DFT results

Y2Se3, sheet, lattice fixed to that of Bi2Se3 by HSE06@PBE => electron affinity χ 4.15 eV
CrCl3, sheet, +3% biaxial strain in its plane by LDA => electron affinity χ 4.96 eV
CoCl2, sheet, in-plane uniaxial ε = +1%, ⊥ shortest lattice translation by r2SCAN => electron affinity χ 5.42 eV
BN, sheet, +2.4% uniaxial strain along a shortest lattice vector, other dimensions held by LDA => electron affinity χ 1.61 eV
AlN, sheet, -1.6% uniaxial strain along the shortest lattice vector by PBEsol => electron affinity χ 2.41 eV
GeSc2Te4, sheet, +2.4% uniaxial strain along the shortest lattice vector by SCAN => electron affinity χ 4.55 eV
ordered W0.5Mo0.5S2, sheet, in-plane uniaxial ε = +0.75%, ⊥ shortest lattice translation by r2SCAN => electron affinity χ 4.30 eV
MgCdCl4, sheet by HSE06@PBE => electron affinity χ 3.41 eV